DFT results

According to r2SCAN, trigonal Ti6Sb2N [P-3m1, no. 164] has a formation energy of -0.8 eV/atom.

According to HSE06+D3, rhombohedral GaSiSbTe [R3m, no. 160] has a formation energy of -0.1 eV/atom.

According to r2SCAN, WMoSi [P-62m] has a formation energy of -0.1 eV/atom.

According to rev-vdW-DF2, trigonal MoHfTe2SeS [P-3m1, no. 164] has a formation energy of -0.9 eV/atom.

At the HSE06 level, orthorhombic PtGeSe [Pca21, no. 29] shows a formation energy of -0.7 eV/atom.

At the HSE06 level, LaAgO2 [R-3m] shows a formation energy of -2.3 eV/atom.

At the r²SCAN+rVV10 level, orthorhombic NaSi3As3 [Pbam, no. 55] shows a formation energy of -0.3 eV/atom.

According to HSE06, hexagonal Pa2CuAgN4 [P-6m2, no. 187] has a formation energy of -1.1 eV/atom.

At the r²SCAN+D4 level, orthorhombic Ta2TiB3 [Cmcm, no. 63] shows a formation energy of -0.9 eV/atom.

At the PBEsol level, tetragonal tricopper germanide [I4/mmm, no. 139] shows a formation energy of 0.0 eV/atom.

According to r²SCAN+rVV10, cubic ordered Mg3As1.5P0.5 [Ia-3, no. 206] has a formation energy of -0.8 eV/atom.

According to HSE06, Ag3Ir5S9 [C2/m] has a formation energy of -0.5 eV/atom.

At the r²SCAN+rVV10 level, tetragonal GaInCs2Te4 [I-42m, no. 121] shows a formation energy of -0.9 eV/atom.

According to r²SCAN+rVV10, tetragonal BiYTe [I4/mmm, no. 139] has a formation energy of -1.2 eV/atom.

According to vdW-DF-cx, MgSb2Te2Se2 [R-3m] has a formation energy of -0.5 eV/atom.

At the r2SCAN level, hexagonal scandium oxysulphide [P63/mmc, no. 194] shows a formation energy of -3.3 eV/atom. When it is measured, the formation enthalpy is -1828 kJ/mol (hexagonal, 298 K).